Simulation summary

We ran PBE0 on Be15FeO16 in Cm and found that its theoretical density is 3.26 g/cm^3 and its E_compound − E_competing phases is 44 meV/atom.

When Hf3Ti2Ge3 in P63/mcm is calculated with r²SCAN, the theoretical density is 10.04 g/cm^3, the E_compound − E_competing phases is -23 meV/atom, the cohesive energy E_c is 5.85 eV atom⁻¹ and the total DOS at the Fermi energy is 0.43 per eV per atom.

When NdFe2Ge2 in I4/mmm, No. 139 is calculated with r²SCAN, the theoretical density is 7.59 g/cm^3, the E_compound − E_competing phases is 6 meV/atom and the total DOS at the Fermi energy is 0.42 per eV per atom.

We ran r²SCAN on K2O2 in Cmce (no spin) and found that its theoretical density is 2.43 g/cm^3 and its cohesive energy E_c is 3.03 eV atom⁻¹. Experimentally, K2O2 (Cmce) has a density of 2.4 g/cm³.